Computed values

Q: What does LAK on r²SCAN geometries give for a Zn atom (bonded to 4 O at 1.93 to 2.03 Å) in amorphous In-Zn mixed oxide with a molar In-to-Zn ratio of 1:5 (defect-free, quenched sample 1) (remark: such values missed their lab check; a learned potential made the glass)?
A: The ⁶⁷Zn quadrupole coupling constant (C_Q) is 24.4 MHz.

Task: estimate the DFT (r2SCAN) result for hydrogen interstitial (H_i) in amorphous In-Ga oxide with In:Ga = 2:1 (charge -1, as a hydroxyl whose O is bonded to In at 2.10 Å, In at 2.17 Å, with the next O 2.09 Å from H) (remark: a learned potential made the glass; this method's wavenumbers just missed their lab check).
Answer: O-H stretching vibration wavenumber without anharmonic correction 3721 1/cm, d(O–H) 0.966 Å and QB(H) 0.56 e

Q: What does r²SCAN with semicore states give for an O atom (bonded to 3 In and 1 Zn at 2.06 to 2.30 Å) (the higher in coupling of 2 such) in amorphous InGaZnO4 (cooled at 270 K/ps) (defect-free, quenched sample 4) (remark: such values missed their lab check; a learned potential made the glass)?
A: The ¹⁷O quadrupolar coupling constant C_Q is 1.90 MHz.

Q: What does r²SCAN-D4//PBE0-D3(BJ) give for the gas-phase reaction Co(Me-amd)3 + H2O → Co(OH)(Me-amd)2 + HMe-amd (Me-amd: N,N'-dimethylacetamidinato) (remark: not checked against measurements; the saddle lies below the separated products; the program warned about an electronic state; the products need a change of spin; the barrier from the reactants' complex may be much higher)?
A: The single-step enthalpy barrier at 298 K from separated reactants is 36.2 kJ mol⁻¹.

Q: What does r²SCAN+rVV10 give for the band of the torsion of CH3 bonded to N (mixed with the skeletal bend at Hf bonded to Ge and three N; 3 modes per cell) at the reacting site after the step Ge-H* + Hf(NMe2)4 → Ge-Hf(NMe2)3* + HNMe2 on Ge(100)-(2×1), with one H on each dimer atom (1.3 nm² cell) (remark: the product may have lower forms)?
A: The relative weight of the specified vibration in the band is 64 %.

Q: What does scalar-relativistic ωB97M-V give for a neutral C atom interacting with a neutral P atom in vacuum (lowest electronic state found, spin-unrestricted) (remark: unlike r2SCAN's)?
A: The net unpaired electron count at an internuclear distance of 0.1 Å is 1.

Q: What does DD-RSH-CAM give for an As interstitial defect (As_i) in hexagonal GeO2 (remark: a lower state may be missing; the carriers may be the host's own; a charge may not be stable; a further charge may be stable; this method missed its lab check)?
A: The maximum stable charge state, q_max is 5 e.

Q: What does PBEsol + Boltzmann transport with a constant relaxation time give for Zr5Al4 in P63/mcm (r2SCAN structure) (remark: the same calculation in r2SCAN missed its lab check on Hall coefficients for a constant mean free path; so anisotropic that a polycrystal's value can lie far from the mean)?
A: The ordinary RH at 295 K (H ∥ a, low-field limit, negative if electron-like) is -0.808 ×10⁻¹⁰ m³/C, the low-field ordinary RH (295 K, H ∥ c) is 14.4 ×10⁻¹⁰ m³/C and the ordinary RH at 295 K (low-field limit, directional average, negative if electron-like) is 4.25 ×10⁻¹⁰ m³/C.

Q: What does hybrid DFT (HSE06) give for a Ta interstitial defect (Ta_i) in beta-N4Si3 (charge -2, spin 1/2, about C1 symmetry, nucleus: Si with 4 N at 1.83 to 1.93 Å, 2.85 Å from the atom with the most spin) (remark: a lower, rearranged state exists; the isotropic part lacks core polarization)?
A: The ²⁹Si Fermi contact term is 39.8 MHz and the axial spin-dipolar term b of the ²⁹Si A-tensor (A∥ = a_iso + 2b) is 1.46 MHz.

Q: What does ωB97M-V//ωB97X-D3(BJ) give for the gas-phase dissociative ionization e⁻ + Zr(CH2SiMe3)Cl3 → ZrCl3 + CH2SiMe3⁺ (rearranged) + 2 e⁻ (remark: not checked against measurements)?
A: The thermochemical threshold Eth(0 K) is 9.51 eV.

Task: estimate the HSE06 on r²SCAN+rVV10 geometries result for polar orthorhombic ZrO2 (space group Pca2_1) with 6.25% of the cations replaced by Y and 6.25% by Ta (clamped to the polar phase's (001) plane at +2% biaxial strain, in its own lowest orientation, one quasi-random Zr28Y2Ta2O64 cell) (remark: not checked against measurements).
Answer: highest occupied level relative to that of the polar Pca2_1 film, aligned at the anions -0.02 eV and conduction band minimum relative to that of the polar Pca21 film (aligned at the anions) -0.01 eV

Q: What does PBEsol + Boltzmann transport with a constant relaxation time give for LaRh3Si2 (lanthanum rhodium silicide) in P6/mmm (r2SCAN structure) (remark: the same calculation in r2SCAN missed its lab check on Hall coefficients for a constant mean free path; so anisotropic that a polycrystal's value can lie far from the mean)?
A: The ordinary RH at 295 K (H ∥ a, low-field limit, negative if electron-like) is 0.885 ×10⁻¹⁰ m³/C, the low-field ordinary RH (295 K, H ∥ c) is -7.97 ×10⁻¹⁰ m³/C and the ordinary RH at 295 K (low-field limit, directional average, negative if electron-like) is -2.07 ×10⁻¹⁰ m³/C.

Q: What does ωB97M-V//ωB97X-D3(BJ) give for the gas-phase dissociation GeMe2Cl2⁻ → GeMe2Cl⁻ + Cl (remark: not checked against measurements)?
A: The reaction energy for dissociation at 0 K is 2.88 eV.

Task: estimate the ωB97M-V//PBE0-D3(BJ) result for the gas-phase reaction [Ta(NMe2)5]2 → 2 Ta(NMe2)5 (remark: not checked against measurements; the dimer is a loose pair).
Answer: dissociation enthalpy ΔH at 298 K 29.5 kJ mol⁻¹, ΔG_rxn at 298 K and 1 bar -26 kJ mol⁻¹, ΔG_rxn at 500 K and 1 bar -68 kJ mol⁻¹ and ΔG_rxn at 700 K and 1 bar -109 kJ mol⁻¹

Task: estimate the DFT (r2SCAN) result for W dissolved in MoN (molybdenum nitride) in Pnma (rich limits set by the pure elements or spontaneous vacancies, ignoring other compounds) (remark: this method missed its lab check; the perfect host can distort, which makes this less sure; this route is in doubt).
Answer: activation energy for Mo-vacancy-mediated diffusion at equilibrium under Mo-rich conditions, referenced to the most stable site 3.59 eV and activation energy for Mo-vacancy-mediated diffusion at equilibrium under N-rich conditions, referenced to the most stable site 2.57 eV

Task: estimate the r²SCAN on r²SCAN+rVV10 geometries result for the adsorbed product of the step O-SiMe2(NMe2)* + N2H4 → O-SiMe2(NHNH2)* + HNMe2 (earlier: SiMe2(NMe2)2 binds at O-H and loses NMe2 as HNMe2) on α-cristobalite SiO2(101) with 4.9 Q³ silanols/nm² (coverage 0.61 per nm²) (remark: the product may have lower forms).
Answer: change in vacuum level on adsorption (after minus before) -0.54 eV

Task: estimate the ωB97X-D3(BJ) result for gaseous BMeBr (name: bromo(methyl)boron).
Answer: B partial atomic charge (Hirshfeld) 0.08 e, charge on the methyl ligand from Hirshfeld population analysis -0.03 e, Br partial atomic charge (Hirshfeld) -0.05 e, Hirshfeld spin density on B 0.74, Hirshfeld spin on the Me ligand 0.12 and Hirshfeld spin density on Br 0.14

Task: estimate the r²SCAN+rVV10//rev-vdW-DF2 result for the elementary step CH3C(CH2)NC(CH3)NC(CH2)CH2* + * → CH3C(CH)NC(CH3)NC(CH2)CH2* + H* on Cu(111) (remark: the same calculation in rev-vdW-DF2 missed its lab check).
Answer: activation barrier relative to the adsorbed reactant 1.09 eV

Q: What does harmonic transition-state theory on optB88-vdW//rev-vdW-DF2 give for the elementary step CH2NH* + * → CHNH* + H* on Ru(10-11) (remark: the same calculation in rev-vdW-DF2 missed its lab check on barriers)?
A: The log10 k_fwd (s⁻¹) at 200 °C is 12.3, the log10 k_fwd (s⁻¹) at 300 °C is 12.5, the log10 k_fwd (s⁻¹) at 400 °C is 12.6, the log10 of the site-normalized backward rate constant in s⁻¹ at unit coverages, 300 °C is 7.3 and the log₁₀ of the surface reaction probability per collision from the gas phase at 300 °C is 0.0.

Q: What does r²SCAN+rVV10//rev-vdW-DF2 give for the reaction Ti(N(CH3)2)2Cl2(g) + 3 SiH2Cl2(g) → TiSi2(s) + 2 CH3NCH2(g) + SiCl2(g) + H2(g) + 6 HCl(g) (remark: this method missed its lab check, putting depositions too far uphill)?
A: The ΔE_elec of reaction is 9.71 eV, the reaction Gibbs energy at 200 °C with all gaseous species at partial pressures of 1 bar is 5.48 eV, the reaction Gibbs energy at 300 °C with all gaseous species at partial pressures of 1 bar is 4.71 eV and the reaction Gibbs energy at 400 °C with all gaseous species at partial pressures of 1 bar is 3.93 eV.

Q: What does r²SCAN+rVV10 give for wurtzite Ga0.75Sc0.25N alloyed with B at 4.17% of the cation sites (stress-free, one quasi-random Ga34Sc12B2N48 cell) (remark: not checked against measurements)?
A: The unit-cell dimension a is 3.243 Å and the c-axis length is 5.144 Å.

Task: estimate the DFT (r2SCAN) result for an extra Cd atom in amorphous Al2O3 (charge 0, mean over cells' lowest sites) (remark: not checked against measurements; a learned potential made the glass).
Answer: solution energy with bulk cadmium as the reference state 2.08 eV and solution energy referenced to the isolated Cd atom 1.01 eV

Task: estimate the RPBE//r²SCAN+rVV10 result for the reaction SiH2Cl* → SiHCl* + H* (decomposition of an adsorbed fragment; the group's H moves to a surface Ge atom that is three or more bonds from its site, and its Si atom bonds to a surface Ge atom that is three or more bonds from its site) at the two atoms of one dimer (Ge-SiH2Cl and Ge-Cl) on otherwise clean Si(001)-2×1, with its top layer of Ge (2.36 nm² cell) (remark: r2SCAN+rVV10 missed its lab check on barriers; a lower path may exist; a state with two lone dangling bonds may have a lower, spin-polarized form).
Answer: activation energy Ea 2.35 eV

Q: What does rev-vdW-DF2 give for CHCCCH2CHCO adsorbed on Rh(211)?
A: The net Bader charge of the adsorbate is -0.77 e, the Δφ on adsorption at 1.07 nm² per adsorbate is -0.37 eV and the highest-frequency harmonic mode of the adsorbate is 2993 1/cm.